Task: estimate the LDA result for rhombohedral ordered In0.2Ga0.8As0.4Sb0.6 (R3m).
Answer: average DOS within approximately ±0.4 eV of the Fermi level 0.045 states/eV per atom